{"formula": "Ta₇NbN₄", "sg": "P3m1", "case": "N-site B (site 4 of 4), 1-in-16 replacement", "xc": "DFT (r2SCAN)", "substitution energy E_sub [eV]": 0.6}
{"formula": "FeCo6P4", "sg": "P-6m2", "case": "Pt substituting for Co (4-fold site), 1 in 18", "xc": "SevenNet-l3i5 (machine-learned potential)", "remark": "not the ground state", "substitution energy E_sub [eV]": 0.3}
{"formula": "mitrofanovite Pt₃Te₄", "case": "Te-site Se (site 1 of 2), 1-in-16 replacement", "xc": "r2SCAN+D3(BJ)-ATM", "substitution energy E_sub [eV]": 0.1}
{"formula": "AuCu4Sn", "sg": "F-43m", "case": "Si substituting for Sn, 1 in 4", "xc": "r2SCAN-L", "remark": "doubtful: it includes the strain energy of another functional's geometry", "substitution energy E_sub [eV]": 0.6}
{"formula": "SnPtS₂Te₂", "sg": "P3m1", "case": "S-site Br (site 1 of 2), 1-in-8 replacement", "xc": "rVV10", "remark": "doubtful: it relaxed to a cell whose proportions differ from the given one's by over 8%", "substitution energy E_sub [eV]": -0.4}
{"formula": "Y4CoCu3", "sg": "Pmm2", "case": "Ni substituting for Co, 1 in 4", "xc": "hybrid DFT (HSE06)", "substitution energy E_sub [eV]": -1.4}
{"formula": "Ti2V2GeSi", "sg": "P4mm", "case": "Ta substituting for V, 1 in 8", "xc": "DFT (LDA)", "remark": "doubtful: it includes the strain energy of another functional's geometry", "substitution energy E_sub [eV]": 0.5}
{"formula": "CoPdZn6", "sg": "P4/mmm", "case": "Au substituting for Pd, 1 in 4", "xc": "hybrid DFT (HSE06)", "remark": "doubtful: it includes the strain energy of another functional's geometry", "substitution energy E_sub [eV]": 1.1}
{"formula": "Zn₂Sn₂PSb₃", "sg": "C2", "case": "Zn-site Cu, 1-in-8 replacement", "xc": "MACE-MPA-0 (machine-learned potential)", "substitution energy E_sub [eV]": 0.4}
{"formula": "Cr3Ir", "sg": "Pm-3n", "case": "Pt substituting for Ir, 1 in 8", "xc": "BEEF-vdW", "substitution energy E_sub [eV]": 0.3}
{"formula": "tungsten diphosphide", "sg": "C2/m", "case": "W-site Ta, 1-in-12 replacement", "xc": "BEEF-vdW", "remark": "doubtful: it includes the strain energy of another functional's geometry", "substitution energy E_sub [eV]": -0.8}
{"formula": "L12 PtNi₃", "case": "Pt-site Sc, 1-in-8 replacement", "xc": "MACE-MPA-0 (machine-learned potential)", "substitution energy E_sub [eV]": -0.9}
{"formula": "GaPSe4", "sg": "P-1", "case": "S substituting for Se (site 2 of 4), 1 in 24", "xc": "SCAN+rVV10", "remark": "doubtful: it includes the strain energy of another functional's geometry", "substitution energy E_sub [eV]": -0.4}
{"formula": "LaPdGeN", "sg": "P4/nmm", "case": "N-site C, 1-in-8 replacement", "xc": "rMS-RPBEl", "remark": "doubtful: it includes the strain energy of another functional's geometry", "substitution energy E_sub [eV]": 1.7}
{"formula": "Al8PAs5Sb2", "sg": "Cm", "case": "Mg substituting for Al (site 3 of 8), 1 in 24", "xc": "DFT-PBEsol", "remark": "doubtful", "substitution energy E_sub [eV]": 0.4}
{"formula": "MgAl2", "sg": "Fddd", "case": "Zn substituting for Al (next to 8 Al and 4 Mg), 1 in 16", "xc": "PET-OMAD-S (machine-learned potential)", "substitution energy E_sub [eV]": 0.0}
{"formula": "C38-type manganese aluminum germanide", "case": "Al-site Co, 1-in-8 replacement", "xc": "DFT (r2SCAN)", "substitution energy E_sub [eV]": 0.6}
{"formula": "NbPtS₄", "sg": "P-3m1", "case": "S-site Sb (next to 3 Nb), 1-in-16 replacement", "xc": "r2SCAN+D3(BJ)", "remark": "doubtful", "substitution energy E_sub [eV]": 2.1}
{"formula": "strontium molybdate", "sg": "P2₁/c", "case": "Mo-site vanadium, 1-in-4 replacement", "xc": "r2SCAN+rVV10", "substitution energy E_sub [eV]": 1.0}
{"formula": "Al₈C₃N₄", "sg": "R-3m", "case": "C-site Cl (4-fold site), 1-in-12 replacement", "xc": "DFT (LDA)", "remark": "doubtful: it includes the strain energy of another functional's geometry", "substitution energy E_sub [eV]": 1.0}
{"formula": "Cd₂HgZnS₄", "sg": "P-4m2", "case": "S-site Te (next to 2 Cd and 2 Hg), 1-in-16 replacement", "xc": "vdW-DF2", "remark": "doubtful: it includes the strain energy of another functional's geometry", "substitution energy E_sub [eV]": 0.7}
{"formula": "TiS", "sg": "P63/mmc", "case": "Ru substituting for Ti, 1 in 18", "xc": "hybrid DFT (HSE06)", "remark": "doubtful: it includes the strain energy of another functional's geometry", "substitution energy E_sub [eV]": 3.0}
{"formula": "Ba2Rh3PdSb4", "sg": "C222", "case": "Cd substituting for Sb (site 2 of 3), 1 in 12", "xc": "SG4", "remark": "doubtful: it includes the strain energy of another functional's geometry", "substitution energy E_sub [eV]": 1.2}
{"formula": "CaAg₂GaS₄", "sg": "I-42m", "case": "S-site O, 1-in-16 replacement", "xc": "MACE-MPA-0 (machine-learned potential)", "substitution energy E_sub [eV]": -1.4}
{"formula": "SrZn₅", "sg": "P6/mmm", "case": "Sr-site Zr, 1-in-6 replacement", "xc": "PET-OMat-S (machine-learned potential)", "substitution energy E_sub [eV]": 0.6}
{"formula": "TaNb₂MoC₂", "sg": "P3m1", "case": "C-site B (next to 6 Nb), 1-in-8 replacement", "xc": "DFT-PBEsol", "substitution energy E_sub [eV]": 0.6}
{"formula": "TiCu2Al", "sg": "Fm-3m", "case": "Ru substituting for Ti, 1 in 8", "xc": "DFT-PBEsol", "substitution energy E_sub [eV]": 1.8}
{"formula": "TlSnBr₃", "sg": "Cmcm", "case": "Br-site Cl (4-fold site), 1-in-18 replacement", "xc": "r2SCAN+rVV10", "substitution energy E_sub [eV]": -0.3}
{"formula": "L12 TiPd₃", "sg": "Pm-3m", "case": "Pd-site Si, 1-in-24 replacement", "xc": "hybrid DFT (HSE06)", "substitution energy E_sub [eV]": 2.0}
{"formula": "fcc rhodium metal", "case": "Co substitutional, 1-in-27 replacement", "xc": "DFT (r2SCAN)", "substitution energy E_sub [eV]": 0.2}
{"formula": "W₂RuNi", "sg": "P4/mmm", "case": "Ru-site Ir, 1-in-8 replacement", "xc": "DFT (LDA)", "remark": "doubtful: it includes the strain energy of another functional's geometry", "substitution energy E_sub [eV]": -0.5}
{"formula": "BaLa₂Se₃", "sg": "P-3m1", "case": "Se-site S (next to 3 Ba and 3 La), 1-in-12 replacement", "xc": "DFT-PBEsol", "substitution energy E_sub [eV]": -0.3}